Computed values

CaCuP in P63/mmc, +1% biaxial strain in the (0001) plane / PBEsol (remark: doubtful) / average of the two in-plane principal stresses (tension taken as positive) 2.335 GPa
rutile ZnF2 in P42/mnm / revPBE / calculated direct band gap 3.710 eV; vs expt.: band gap = 7.0 eV
PrV4In4Al4 in I4/mmm / PBE / unit-cell edge length a 9.601 Å / unit-cell edge length c 5.453 Å
ordered Ga0.4Al0.6As in R3m / HSE06 / calculated direct band gap 1.897 eV